Formula  System  Theory  d(O-H) of the new bond, product [Å]  d(N-H) of the new bond, product [Å]
hydroxylated α-cristobalite SiO2(101) with 4.9 single silanols per nm²  reaction O-Hf(NEt2)3* → O-Hf(NHEt)(NEt2)2* + CH2=CH2 (alkene elimination; following O-H* + Hf(NEt2)4 → O-Hf(NEt2)3* + HNEt2; the grafted Hf is bonded to one O and one OH of the surface), 1.63 nm² cell  r²SCAN+rVV10  0.96  1.02